Formula & Space group & System & Method & Remark & Result \\
\hline
AgCr4AlS8 & F-43m & neutral Al-on-Cr antisite, 28-atom cell, from the pure elements & r2SCAN & not the ground state & formation energy -0.38 eV \\
3R-moly disulfide & R3m, rhombohedral & - & HSE06 & - & calculated band gap 1.45 eV \\
As3 B5 Sb2 (100) & C2, monoclinic & 15.7 Å thin film & HISS & - & ionization energy 5.96 eV \\
CaHgBr2 & R-3m & (11-20) surface, 4.1 Å film & LDA & - & ionization energy 5.32 eV \\
Ni4 Pd1 Ti1 & F-43m, cubic & - & HSE06 & - & density of states within about 0.4 eV of the Fermi level 0.525 states/eV per atom \\
Pb2SeTe & I41/amd & - & r2SCAN & - & volume 32.3 Å³/atom \\
PbZrO3 (lead(II) zirconate) & P2_1/c, monoclinic & (110)-oriented surface, 8.7 Å thin film & HSE06 & - & electron affinity 2.43 eV \\
WMn2Ga & P4/mmm & - & HSE06 & doubtful: it includes the strain energy of another functional's geometry & formation energy 0.42 eV/atom \\
As1 Hg1 P1 & P3m1, trigonal & - & PET-MAD-S 1.6 (machine-learned potential) & - & bulk modulus 23 GPa \\
Ge1 O10 Sc4 Si1 & I-4m2, tetragonal & - & r2SCAN & - & transverse speed of sound in a polycrystal 4.963 km/s; elastic Debye temperature 702.6 K \\
ZrPt5As & P4/mmm & neutral Zr vacancy, 28-atom cell, from the pure elements & rVV10 & doubtful: it includes the strain energy of another functional's geometry & formation energy 2.83 eV \\
Cs2TaF2Br4 & C2/m & - & r2SCAN & - & density of states within about 0.4 eV of the Fermi level 0.300 states/eV per atom \\